Calculated properties

Hg2Mg2BeSe3Te2 (Cm) | r2SCAN | theoretical density: 5.660 g cm⁻³ | mean nearest-neighbor separation: 2.514 angstrom | length of lattice vector a: 14.35 angstrom | unit-cell edge length b: 4.276 angstrom | lattice parameter c: 10.48 angstrom | ∠(a, c) of the conventional cell: 119.8 deg
monoclinic ordered Co3Si1.5Ge0.5 (#8) | r2SCAN | theoretical density: 7.332 g cm⁻³ | mean nearest-neighbor separation: 2.270 angstrom | length of lattice vector a: 11.45 angstrom | unit-cell edge length b: 3.764 angstrom | lattice parameter c: 6.524 angstrom | ∠(a, c) of the conventional cell: 124.7 deg
orthorhombic Ba2La2SbAs (#63) | r2SCAN | theoretical density: 5.717 g cm⁻³ | mean nearest-neighbor separation: 3.376 angstrom | length of lattice vector a: 6.914 angstrom | unit-cell edge length b: 18.05 angstrom | lattice parameter c: 6.976 angstrom | average distance from Sb to its 9 nearest neighbors: 3.493 angstrom
Mg3Be3NiO8 (C2/m) | HSE06 | theoretical density: 3.900 g cm⁻³ | mean nearest-neighbor separation: 1.901 angstrom | length of lattice vector a: 7.843 angstrom | unit-cell edge length b: 7.947 angstrom | lattice parameter c: 5.471 angstrom | ∠(a, c) of the conventional cell: 134.3 deg
orthorhombic ZnAlGaSe2S2 (#16) | PBEsol | theoretical density: 4.193 g cm⁻³ | mean nearest-neighbor separation: 2.345 angstrom | length of lattice vector a: 5.286 angstrom | unit-cell edge length b: 5.292 angstrom | lattice parameter c: 10.88 angstrom | average distance from Ga to its 4 nearest neighbors: 2.360 angstrom
monoclinic Fr3YLu2S6 (#12) | HSE06 | theoretical density: 6.182 g cm⁻³ | mean nearest-neighbor separation: 2.934 angstrom | length of lattice vector a: 7.031 angstrom | unit-cell edge length b: 12.18 angstrom | lattice parameter c: 8.488 angstrom | ∠(a, c) of the conventional cell: 106.0 deg
monoclinic In4BNP4 (#8) | PBEsol | theoretical density: 5.055 g cm⁻³ | mean nearest-neighbor separation: 2.177 angstrom | length of lattice vector a: 12.33 angstrom | unit-cell edge length b: 3.854 angstrom | lattice parameter c: 9.504 angstrom | ∠(a, c) of the conventional cell: 117.8 deg
monoclinic Cu2B2S2TeSe (#5) | HSE06 | theoretical density: 5.249 g cm⁻³ | mean nearest-neighbor separation: 2.107 angstrom | length of lattice vector a: 10.78 angstrom | unit-cell edge length b: 5.130 angstrom | lattice parameter c: 5.479 angstrom | ∠(a, c) of the conventional cell: 118.9 deg
orthorhombic ZrSc7Si (#42) | r2SCAN | theoretical density: 3.547 g cm⁻³ | mean nearest-neighbor separation: 3.056 angstrom | length of lattice vector a: 4.218 angstrom | unit-cell edge length b: 14.02 angstrom | lattice parameter c: 13.75 angstrom | average distance from Sc to its 12 nearest neighbors: 3.200 angstrom
La4Po3Te (Pm-3m) | r2SCAN | theoretical density: 7.535 g cm⁻³ | mean nearest-neighbor separation: 3.305 angstrom | length of lattice vector a: 6.609 angstrom | average distance from Po to its 6 nearest neighbors: 3.305 angstrom | average distance from Te to its 6 nearest neighbors: 3.305 angstrom
orthorhombic Sc3RuGa2AlZn2 (#38) | r2SCAN | theoretical density: 5.654 g cm⁻³ | mean nearest-neighbor separation: 2.587 angstrom | length of lattice vector a: 4.204 angstrom | unit-cell edge length b: 11.34 angstrom | lattice parameter c: 6.569 angstrom | average distance from Al to its 6 nearest neighbors: 2.602 angstrom
monoclinic BaSrCa2Zn4Sn4 (#12) | PBEsol | theoretical density: 5.595 g cm⁻³ | mean nearest-neighbor separation: 2.888 angstrom | length of lattice vector a: 18.43 angstrom | unit-cell edge length b: 4.647 angstrom | lattice parameter c: 8.001 angstrom | ∠(a, c) of the conventional cell: 115.5 deg
trigonal Li6SnSi2F18 (#143) | HSE06 | theoretical density: 3.254 g cm⁻³ | mean nearest-neighbor separation: 1.813 angstrom | length of lattice vector a: 8.422 angstrom | lattice parameter c: 4.640 angstrom | average distance from Sn to its 6 nearest neighbors: 1.965 angstrom | average distance from Si to its 6 nearest neighbors: 1.693 angstrom
cubic Na6TeSeH2 (#225) | PBEsol | theoretical density: 2.938 g cm⁻³ | mean nearest-neighbor separation: 2.496 angstrom | length of lattice vector a: 9.219 angstrom | average distance from Te to its 12 nearest neighbors: 3.259 angstrom | average distance from Se to its 12 nearest neighbors: 3.259 angstrom
monoclinic Ba2BiSb3 (#12) | PBEsol | theoretical density: 7.213 g cm⁻³ | mean nearest-neighbor separation: 3.374 angstrom | average distance from Bi to its 6 nearest neighbors: 3.234 angstrom | average distance from Sb to its 6 nearest neighbors: 3.267 angstrom
cubic Hf12IrPt3 (#202) | r2SCAN | theoretical density: 15.72 g cm⁻³ | mean nearest-neighbor separation: 2.757 angstrom | length of lattice vector a: 10.72 angstrom | average distance from Pt to its 12 nearest neighbors: 3.003 angstrom | average distance from Ir to its 12 nearest neighbors: 2.979 angstrom
Ba3SrIn2Ga2O10 (P1) | PBEsol | theoretical density: 6.186 g cm⁻³ | mean nearest-neighbor separation: 2.101 angstrom | length of lattice vector a: 5.870 angstrom | unit-cell edge length b: 6.097 angstrom | lattice parameter c: 8.778 angstrom | average distance from Ba to its 9 nearest neighbors: 2.874 angstrom
CsKH2Br4 (I422) | r2SCAN | theoretical density: 3.209 g cm⁻³ | mean nearest-neighbor separation: 2.182 angstrom | length of lattice vector a: 7.596 angstrom | lattice parameter c: 8.853 angstrom | average distance from K to its 8 nearest neighbors: 3.616 angstrom | average distance from Cs to its 8 nearest neighbors: 3.616 angstrom
tetragonal Ru4Pt2CoNiAl8 (#139) | PBEsol | theoretical density: 8.965 g cm⁻³ | mean nearest-neighbor separation: 2.555 angstrom | length of lattice vector a: 5.985 angstrom | lattice parameter c: 11.67 angstrom | average distance from Co to its 8 nearest neighbors: 2.581 angstrom | average distance from Ni to its 8 nearest neighbors: 2.615 angstrom
monoclinic Au7Ag3 (#12) | r2SCAN | theoretical density: 16.19 g cm⁻³ | mean nearest-neighbor separation: 2.885 angstrom | average distance from Ag to its 12 nearest neighbors: 2.912 angstrom
Zr2RhCo (Cmcm) | r2SCAN | theoretical density: 8.319 g cm⁻³ | mean nearest-neighbor separation: 2.706 angstrom | length of lattice vector a: 3.306 angstrom | unit-cell edge length b: 19.48 angstrom | lattice parameter c: 4.269 angstrom | average distance from Rh to its 11 nearest neighbors: 2.892 angstrom
orthorhombic Y8C2Bi3Sb (#38) | r2SCAN | theoretical density: 6.649 g cm⁻³ | mean nearest-neighbor separation: 2.653 angstrom | length of lattice vector a: 6.830 angstrom | unit-cell edge length b: 6.830 angstrom | lattice parameter c: 15.89 angstrom | average distance from Sb to its 9 nearest neighbors: 3.332 angstrom
monoclinic CaMo2O6 (#12) | r2SCAN | theoretical density: 3.929 g cm⁻³ | mean nearest-neighbor separation: 1.881 angstrom | length of lattice vector a: 10.46 angstrom | unit-cell edge length b: 3.874 angstrom | lattice parameter c: 7.138 angstrom | ∠(a, c) of the conventional cell: 106.6 deg
monoclinic Y4Ag4SeS3Te4 (#6) | HSE06 | theoretical density: 5.852 g cm⁻³ | mean nearest-neighbor separation: 2.786 angstrom | length of lattice vector a: 7.890 angstrom | unit-cell edge length b: 4.544 angstrom | lattice parameter c: 11.95 angstrom | ∠(a, c) of the conventional cell: 102.8 deg
Li12Ta3BiO16 (R3m) | HSE06 | theoretical density: 5.951 g cm⁻³ | mean nearest-neighbor separation: 1.974 angstrom | length of lattice vector a: 11.95 angstrom | lattice parameter c: 7.383 angstrom | average distance from Bi to its 6 nearest neighbors: 2.091 angstrom | average distance from Ta to its 6 nearest neighbors: 2.016 angstrom
orthorhombic Ca3Hf2TiIr3Ga3 (#44) | HSE06 | theoretical density: 10.47 g cm⁻³ | mean nearest-neighbor separation: 2.773 angstrom | length of lattice vector a: 4.615 angstrom | unit-cell edge length b: 13.80 angstrom | lattice parameter c: 6.527 angstrom | average distance from Ti to its 8 nearest neighbors: 2.762 angstrom
rhombohedral MgZn3C4N8 (#166) | HSE06 | theoretical density: 3.657 g cm⁻³ | mean nearest-neighbor separation: 1.463 angstrom | length of lattice vector a: 6.533 angstrom | lattice parameter c: 14.02 angstrom | average distance from Mg to its 6 nearest neighbors: 2.190 angstrom | average distance from Zn to its 6 nearest neighbors: 2.192 angstrom
triclinic FeCo2NiPd (#2) | PBEsol | theoretical density: 9.797 g cm⁻³ | mean nearest-neighbor separation: 2.455 angstrom | length of lattice vector a: 4.357 angstrom | unit-cell edge length b: 5.058 angstrom | lattice parameter c: 5.692 angstrom | average distance from Ni to its 12 nearest neighbors: 2.549 angstrom
MnCoPt2Pd2Ni10 (I4/mmm) | r2SCAN | theoretical density: 11.24 g cm⁻³ | mean nearest-neighbor separation: 2.489 angstrom | length of lattice vector a: 5.262 angstrom | lattice parameter c: 13.91 angstrom | average distance from Co to its 12 nearest neighbors: 2.500 angstrom | average distance from Mn to its 12 nearest neighbors: 2.546 angstrom
monoclinic ordered ZrTe0.5Se1.5 (#8) | PBEsol | theoretical density: 6.915 g cm⁻³ | mean nearest-neighbor separation: 2.770 angstrom | length of lattice vector a: 10.38 angstrom | unit-cell edge length b: 3.645 angstrom | lattice parameter c: 7.987 angstrom | ∠(a, c) of the conventional cell: 119.6 deg
orthorhombic Zr8Sn2C4SbAs (#44) | r2SCAN | theoretical density: 7.102 g cm⁻³ | mean nearest-neighbor separation: 2.490 angstrom | length of lattice vector a: 3.428 angstrom | unit-cell edge length b: 27.83 angstrom | lattice parameter c: 5.940 angstrom | average distance from Sb to its 12 nearest neighbors: 3.163 angstrom
triclinic W2Sn2TeS7 (#1) | rVV10 | theoretical density: 5.689 g cm⁻³ | mean nearest-neighbor separation: 2.500 angstrom | length of lattice vector a: 6.414 angstrom | unit-cell edge length b: 6.799 angstrom | lattice parameter c: 7.507 angstrom | average Te nearest-neighbor distance: 2.841 angstrom